| crystal | space group | case | method | remark | result |
|---|---|---|---|---|---|
| adsorbed SiHCl3 on W(110) | - | - | rev-vdW-DF2 | this method missed its lab check; some starts fell apart, so it may be short-lived | adsorption energy ΔE_ads (exothermic negative) -0.56 eV; formation energy E_f with respect to gaseous HCl, SiH4 and H2 -2.97 eV |
| hexagonal NbSi2 | - | (0001) single crystal, in-plane transport perpendicular to [11-20], fully diffuse surface scattering (p = 0) | r2SCAN + a Boltzmann size-effect model | not checked against measurements; its bulk resistivity comes from a calculation that missed its lab check | thin-film resistivity at 295 K and 5 nm thickness 53.8 μΩ cm; thin-film resistivity at 295 K and 10 nm thickness 46.9 μΩ cm; thin-film resistivity at 295 K and 20 nm thickness 43.3 μΩ cm |
| aqueous-phase scission of the germanium–oxygen bond in GeF3-OGe(OH)3 (a molecular model for GeO2) by the F⁻ ion | - | 1 M etchant, 3 more waters treated explicitly, associative channel | LC-ωPBE-D3(BJ)/SMD//B3LYP-D4 | this method missed its lab check | Gibbs free energy change at 25 °C on going from the separated reactants to transition state 4 (breaking of the Ge-O bond) -40.8 kJ mol⁻¹; Gibbs energy ΔG of the post-reactive complex relative to the reactants at infinite separation (25 °C) -69.3 kJ mol⁻¹ |
| two-atom system of uncharged Rh and Hg in free space | - | ΔE = E_pair − ΣE_atom, lowest electronic state identified | scalar-relativistic CCSD(T) | not checked against measurements | potential energy of interaction with the atoms 2.6 Å apart -0.386 eV |
| GaCl⁺ + NH2 + 2e⁻ channel in electron ionization of gas-phase GaCl(NH2) | - | - | CCSD(T)//ωB97X-D3(BJ) | not checked against measurements | thermochemical threshold at 0 K 11.30 eV |
| reaction MoF6(g) + 7 SiH3Cl(g) → MoSi2(s) + 3/2 SiF4(g) + 7/2 SiCl2(g) + 21/2 H2(g) | - | - | CCSD(T) with measured sublimation enthalpies and rev-vdW-DF2's formation energy of the solid | - | change in enthalpy on reaction, ΔH, at 298 K -6.13 eV |
| amorphous SiO2 with one OH group to six Si (modelled as Si36O75H6) | - | reaction Si-OH + H2 → Si-H + H2O of one molecule with one Si-OH bond, lowest found in a search over such bonds | r2SCAN on r2SCAN+rVV10 geometries | barely checked against measurements; the glass is a bond-switching model; probably about 0.2 eV too low, to judge by coupled cluster on molecules | relative TS energy ΔETS (w.r.t. the gas-phase reactant and guest-free glass) 2.28 eV |
| the gas-phase dissociation BF(NH3) → BF + NH3 | - | - | B2GP-PLYP-D3(BJ)//ωB97X-D3(BJ) | not checked against measurements | energy required to break the bond at T = 0 K 0.04 eV |
| adsorbed CH3NCH2 on Mo(111) | - | - | detailed balance with unit sticking on RPBE//rev-vdW-DF2 | the same calculation in rev-vdW-DF2 missed its lab check on binding energies | log10 k_des (s⁻¹) at 200 °C 4.0; log10 k_des (s⁻¹) at 300 °C 6.3; log10 k_des (s⁻¹) at 400 °C 7.9 |
| an adlayer of CH3C on Co(0001) | - | 0.85 nm² cell | rev-vdW-DF2 | not checked against measurements | average formation energy per adsorbate at a coverage of 9.4 nm⁻², relative to gas-phase CH4 and H2 1.50 eV; average formation energy per adsorbate at a coverage of 10.6 nm⁻², relative to gas-phase CH4 and H2 1.72 eV |
| alpha-Ga2O3 | R-3c, no. 167 | point defect As_Ga, defects of charge +2 at 1 × 10²⁰ cm⁻³, no scattering by free electrons or holes | r2SCAN + T-matrix and Boltzmann transport | this method missed its lab check on dopants that give free carriers | mean rate of pure mass-difference scattering of phonons by defects at 1.5 THz 0.0014 ns⁻¹; mean rate of pure mass-difference scattering of phonons by defects at 2 THz 0.0051 ns⁻¹; mean rate of pure mass-difference scattering of phonons by defects at 3 THz 0.040 ns⁻¹; mean rate of pure mass-difference scattering of phonons by defects at 4 THz 0.30 ns⁻¹; mean rate of pure mass-difference scattering of phonons by defects at 6 THz 0.51 ns⁻¹; mean rate of pure mass-difference scattering of phonons by defects at 8 THz 0.67 ns⁻¹ |
| rupture of the Si–N bond of Si(NHSiH3)2F-NHSiH3 (a molecular model of silicon nitride) by the HF2⁻ anion together with the NH4⁺ cation in water | - | associative route in 1 M pre-associated etchant with 3 extra explicit solvent waters | ωB97M-V/SMD//B3LYP-D4 | this method missed its lab check | ΔEel(separated reactants → reactant complex) -26.6 kJ mol⁻¹; Eel(TS1, Si-F formation) − Eel(separated reactants) -17.5 kJ mol⁻¹; ΔE_elec of the first intermediate (adduct) vs. separated reactants -55.8 kJ mol⁻¹; electronic energy of the second transition state (2 hydrogen transfers) with respect to the isolated reactants -38.0 kJ mol⁻¹; electronic energy ΔE of intermediate 2 (adduct) referenced to the free reactants -80.3 kJ mol⁻¹; electronic energy ΔE of the third TS (rupture of the Si–N bond) measured from the isolated reactants -52.3 kJ mol⁻¹ |
| nickel film strained to the in-plane lattice constant of bare TaC(100) | - | - | RPBE | the same calculation in r2SCAN+rVV10 missed its lab check on wetting | incremental formation energy per atom of layer 1 vs. unstrained bulk metal (negative values indicate wetting) 0.62 eV; energy cost per atom of growing monolayer 2 from strain-free bulk metal 0.07 eV; energy cost per atom of growing monolayer 3 from strain-free bulk metal 0.04 eV; excess surface energy of the monolayer-covered substrate over the bare substrate, bulk-metal reference 1.00 J/m2; adsorption energy per atom of the first monolayer, free-atom reference (positive = exothermic) 3.52 eV |
| stepped silicon (001)-(2×1) surface, rebonded SB edge structure, all other surface sites capped by H | - | reaction C2H2(g) → C2H2* (addition to dangling bonds; one C atom bonds to each site) at the two atoms of the upper terrace's last dimer (bare Si and bare Si), 4.73 nm² slab cell | rev-vdW-DF2//r2SCAN+rVV10 | not checked against measurements; one of the step's bonds has already formed | ΔE_ads before reaction (negative if bound) -0.51 eV |
| α-cristobalite SiO2(101) slab terminated by 4.9 single Si–OH groups per nm² of surface | - | etch step (*O)3SiF + CHF3(g) → (*O)2SiF2 + *OCHF2 (CHF3 breaking the Si-O back bond), periodic slab with a lateral area of 1.63 nm² | transition-state theory on RPBE//r2SCAN+rVV10 | r2SCAN+rVV10 missed its lab check on barriers | log10 of the reaction rate per free site in s⁻¹ from the gas phase at 1 Torr and 25 °C -52.1; log10 of the reaction rate per free site in s⁻¹ from the gas phase at 1 Torr and 250 °C -29.0; log10 of the reaction rate per free site in s⁻¹ from the gas phase at 1 Torr and 600 °C -16.5 |
| amorphous SiOCN with 11% H (modelled as Si40O40N18C10H14) | - | reaction Si-C + H2 → Si-H + H-C of one molecule with one Si-C bond, at one 1.98 Å bond picked for a low product, with the attacked Si bonded to 3 O and 1 C, and the leaving C to 2 H and 2 Si at angles of 101°, 102° and 140° to the bond | r2SCAN+rVV10 | the glass is a bond-switching model; other bonds change too | zero-point correction to ETS, with the free gas and the empty glass as reference 0.13 eV |